Calculated properties

Q: What does rev-vdW-DF2 give for the reaction CH3* → CH2* + H* on Al/Co-terminated CoAl(110) precovered with 7.7 CH3 per nm² (0.91 nm² cell)?
A: The transition-state C–H bond length for the bond being broken is 1.68 angstrom, the ν_imag of the transition state (magnitude, slab frozen) is 787 cm-1, the net atomic Bader charges summed over the adsorbate in the transition state is -0.95 e and the change in forward activation energy on including zero-point energy is -0.14 eV.

Q: What does CCSD(T)//ωB97X-D3(BJ) give for the protonolysis reaction Al(CH₃)₃ + (CH₃)₂NNH₂ → Al(CH₃N(CH₃)NH)(CH₃)₂ + CH₄ in the gas phase?
A: The molar reaction enthalpy Δ_rH at T = 298 K is -114.8 kJ mol⁻¹.